DFT results

PET-OMat-S (machine-learned potential) gives TaNbWMo (space group P4mm) an elastic modulus C44 of 45.78 GPa, a ν_VRH of 0.378, a longitudinal wave velocity of the polycrystalline aggregate of 4.744 km/s, a transverse sound velocity vt of the polycrystalline aggregate of 2.101 km/s and a Debye temperature ΘD from the average sound velocity of 274.6 K.
PET-MAD-S 1.6 (machine-learned potential) gives TaSiP (space group P4/nmm) an elastic modulus C44 of 76.00 GPa, a ν_VRH of 0.249, a longitudinal wave velocity of the polycrystalline aggregate of 5.937 km/s, a transverse sound velocity vt of the polycrystalline aggregate of 3.431 km/s and a Debye temperature ΘD from the average sound velocity of 459.6 K.